First-principles data

RaHgTeS [Cmc21] was studied in DFT-r2SCAN, where its heat of formation equals -1.25 eV per atom.
Hg5SbTe4 [R3m] (no spin) was studied in r2SCAN+rVV10, where its heat of formation equals -0.08 eV per atom.
Within DFT-r2SCAN, CsSbF4 [P21] is found to have a heat of formation of -2.72 eV per atom.
Within DFT-r2SCAN, Mg5NiB2 [I4/mcm] (no spin) is found to have a heat of formation of 0.06 eV per atom.
Sn2Sb12P7 [P-3] was studied in DFT-r2SCAN, where its heat of formation equals 0.16 eV per atom.
Within DFT-r2SCAN, Be4ON2 [Fd-3m] is found to have a heat of formation of -1.53 eV per atom.
Within DFT-r2SCAN, LiBaSn3 [Cmcm] is found to have a heat of formation of -0.51 eV per atom.
WCo2P3 [P-6m2] was studied in DFT-r2SCAN, where its heat of formation equals -0.48 eV per atom.
Within DFT-r2SCAN, Cs3As7 [P1] is found to have a heat of formation of -0.47 eV per atom.
Na2TiSe2S [Imm2] was studied in r2SCAN+rVV10, where its heat of formation equals -1.40 eV per atom.
Bi2InS4Cl [C2/m] was studied in DFT-r2SCAN, where its heat of formation equals -0.68 eV per atom.
CaSn3S4 [Cmc21] was studied in r2SCAN+rVV10, where its heat of formation equals -0.97 eV per atom.
Within DFT-r2SCAN, Al4CO3S [Cmc21] is found to have a heat of formation of -1.95 eV per atom.
Ca2BiH2 [I4/mmm] was studied in DFT-PBEsol, where its heat of formation equals -0.76 eV per atom.
Li2HgSn [Fm-3m] was studied in DFT-r2SCAN, where its heat of formation equals -0.34 eV per atom.
Within r2SCAN+rVV10, PdGeS [Pca21] is found to have a heat of formation of -0.51 eV per atom.
Within DFT-r2SCAN, BaBi2Sb2O9 [I4/mmm] is found to have a heat of formation of -1.70 eV per atom.
Within DFT-r2SCAN, Gd3B2N3 [Cmmm] is found to have a heat of formation of -1.45 eV per atom.
Within DFT-r2SCAN, Y3Sc2Si3 [P63/mcm] is found to have a heat of formation of -0.79 eV per atom.
TaOsSb [Pnma] was studied in DFT-r2SCAN, where its heat of formation equals 0.21 eV per atom.
BaCoIO6 [P312] was studied in DFT-r2SCAN, where its heat of formation equals -1.39 eV per atom.
Within rev-vdW-DF2, Bi2O2Te [I4/mmm] is found to have a heat of formation of -0.98 eV per atom.
Within DFT-r2SCAN, Nb2MoB [Cmcm] is found to have a heat of formation of -0.46 eV per atom.
Sc2PCl2 [P-3m1] was studied in r2SCAN+rVV10, where its heat of formation equals -2.16 eV per atom.